## glassy In2O3, O atom (neighbours In at 2.04 Å (which has 5 O), In at 2.06 Å (6 O), In at 2.06 Å (5 O)), quenched, defect-free, sample ID 2, 1 eV broadening applied, energy calibrant: measured ZnO peak
LAK with a full core hole on r2SCAN geometries results
remark: such values missed their lab check; a learned potential made the glass
onset of the O K-edge absorption (where the cross-section reaches 0.25 Mb): 531.38 eV
centroid of the O K-edge absorption (over 528 to 548 eV): 538.13 eV
peak energy of the O K-edge absorption (1st of 3 peaks): 533.1 eV
peak energy of the O K-edge absorption (2nd of 3 peaks): 535.6 eV
peak energy of the O K-edge absorption (3rd of 3 peaks): 537.2 eV

## amorphous In-Ga-Zn oxide (In:Ga:Zn = 2:1:1), O atom (of a hydroxyl; neighbours In at 2.18 Å (which has 5 O), In at 2.28 Å (6 O), In at 2.38 Å (5 O); H at 0.977 Å; 0.98 Å from the defect) at interstitial H (charge +1; as a hydroxyl; nearest metals In at 2.6 Å, Ga at 2.6 Å, In at 2.7 Å, Ga at 2.8 Å and In at 2.8 Å), 1 eV broadening, energy scale calibrated to ZnO's measured peak
LAK with a full core hole on r2SCAN geometries results
remark: such values missed their lab check; a learned potential made the glass
onset of the O K-edge absorption (where the cross-section reaches 0.25 Mb): 533.62 eV
centroid of the O K-edge absorption (over 528 to 548 eV): 539.15 eV
peak energy of the O K-edge absorption (1st of 3 peaks): 535.8 eV
peak energy of the O K-edge absorption (2nd of 3 peaks): 539.6 eV
peak energy of the O K-edge absorption (3rd of 3 peaks): 544.7 eV